Computed values

NiSbF₅ (space group P1̄) / r2SCAN+U / average Bader volume of Ni 9.0 Å^3 / average Bader volume of Sb 18.7 Å^3 / average Bader volume of F 13.8 Å^3
Cs2RbV3F12 (space group P-1) / r2SCAN+U / electron effective mass for density of states calculations 21 m_0 / 300 K effective density of conduction-band states NC 2.4e+21 cm⁻³ / splitting between the lowest CB and the next like-spin CB 0.00 eV / energy distance to the bottom of the conduction band of opposite spin 1.23 eV / valence-band density-of-states effective mass 17 m_0 / effective valence band density of states (300 K) 1.7e+21 cm⁻³
Sc₂CoIn₈ (space group P4/mmm) / r²SCAN / imaginary part of the interband dielectric function at 0.5 eV 44 / imaginary part of the interband dielectric function at 0.75 eV 42 / imaginary part of the interband dielectric function at 1 eV 46 / imaginary part of the interband dielectric function at 1.25 eV 35 / imaginary part of the interband dielectric function at 1.5 eV 38 / imaginary part of the interband dielectric function at 2 eV 30
Tl₂(SH)Cl (space group P2₁/m) / r2SCAN+rVV10 / energy above the convex hull 22 meV per atom / E_coh 2.93 eV per atom / crystallographic density Dx 6.41 g/cm³ / formation energy with SOC -0.584 eV per atom
CaMnSiO₄ (space group Cmcm) / r2SCAN+U / absolute value of eQV_zz/h at the manganese nucleus 62.1 MHz / highest NQR transition frequency for Mn 17.1 MHz / EFG tensor eigenvalue Vzz for Si 1.34 ×10²¹ V/m² / asymmetry parameter of the electric field gradient at Si 0.71
KYPuCl₆ (space group P3̄1c) / r2SCAN+rVV10 / ΔHf -2.47 eV per atom
Ba₆Hf₅S₁₆ (space group I4/mmm) / HSE06 / calculated Eg^dir 1.75 eV / calculated band gap in the presence of spin-orbit coupling 1.32 eV / calculated SOC-corrected minimum direct gap 1.64 eV
ScMo₂ (space group P6₃/mmc) / r²SCAN / average Bader volume of Sc 11.4 Å^3 / average Bader volume of Mo 21.4 Å^3